Within r²SCAN, RhCo₂Ni (100) (I4/mmm) (5.4 Å film) is found to have a surface energy σ of 2.3 J/m2.